Calculated properties

1. monoclinic Cu1 F6 Li1 Pd1 (Pc, #7): r2SCAN+U net magnetic moment 0.00 μB/atom
2. monoclinic Cu1 O12 P3 V2 (C2, #5): r2SCAN+U net magnetic moment 0.11 μB/atom
3. Ba2CrO3Cl (P4/nmm): r2SCAN+U net magnetic moment 0.00 μB/atom
4. rhombohedral F12 Mg1 Rh3 Tl2 (R3̄m, #166): DFT-r2SCAN net magnetic moment 0.06 μB/atom
5. Sc2CoSn2 (C2/m): DFT-r2SCAN net magnetic moment 0.00 μB/atom
6. monoclinic Ca2 Cr1 F6 (P2₁/c, #14): r2SCAN+U net magnetic moment 0.44 μB/atom
7. EuRhSiN (P4/nmm): DFT-r2SCAN net magnetic moment 0.00 μB/atom
8. CaInVF6 (P312): r2SCAN+U net magnetic moment 0.22 μB/atom
9. rhombohedral Ag1 I3 V1 (R3̄, #148): r2SCAN+U+rVV10 net magnetic moment 0.60 μB/atom
10. RbCoSbF6 (P3): r2SCAN+U net magnetic moment 0.33 μB/atom
11. tetragonal Ge2 Mn1 Sc2 (P4/mbm, #127): DFT-r2SCAN net magnetic moment 0.00 μB/atom
12. rhombohedral N3 O6 Pu1 (R3m, #160): r2SCAN+U net magnetic moment 0.00 μB/atom